First-principles data

With PBEsol, we obtain for CdHg3S3Te (R3m, #160) a min. optical phonon freq. at Γ (imag. as negative) of 12.47 cm^-1.